B diffusion along the (11-22)[1-100] symmetric tilt grain boundary in hcp Ru by r²SCAN (remark: this method missed its lab check) → Q along [1-100] (formation + migration) 2.91 eV, Q along [11-2-3] (formation + migration) 2.22 eV, activation energy in the easiest direction minus the bulk value 0.47 eV, activation energy in the easiest direction minus the bulk value, plus the segregation energy -1.05 eV
Sb diffusion along the Σ11 (113)[1-10] symmetric tilt grain boundary in fcc Rh by GGA-PBEsol (remark: the same calculation in r2SCAN missed its lab check) → Q along [1-10] (formation + migration) 2.46 eV, Q along [33-2] (formation + migration) 3.37 eV, activation energy in the easiest direction minus the bulk value -1.24 eV, activation energy in the easiest direction minus the bulk value, plus the segregation energy -1.59 eV
N transport along the symmetric Σ13 (510)[001] tilt grain boundary in bcc Mo by r²SCAN (remark: this method missed its lab check) → Q along [001] (formation + migration) 0.76 eV, Q along [1-50] (formation + migration) 2.36 eV, activation energy in the easiest direction minus the bulk value -0.03 eV, activation energy in the easiest direction minus the bulk value, plus the segregation energy -1.96 eV
Al diffusion along the Σ11 (332)[1-10] symmetric tilt grain boundary in fcc Cu by r²SCAN (remark: this method missed its lab check) → Q along [1-10] (formation + migration) 1.22 eV, Q along [11-3] (formation + migration) 1.65 eV
Sn atom migration along the coincidence-matched Cu(111)/TiN(111) heterointerface with Ti-terminated TiN, 4:3 coincidence cell, rotation angle 30°, TiN strained by -2.4% and -2.4% by GGA-PBEsol (remark: the same calculation in r2SCAN missed its lab check; an idealized interface) → Q along [-101] (formation + migration) 1.59 eV, Q along [1-21] (formation + migration) 1.59 eV, activation energy in the easiest direction minus the bulk value -0.18 eV, activation energy in the easiest direction minus the bulk value, plus the segregation energy -0.56 eV